- Pd₂PtFe₉ in No. 65, +5.4% shear deformation between [100] and [010]: EAM (force field) E(ε) − E(0) 1.980 meV/atom, tangential stress 0.906 GPa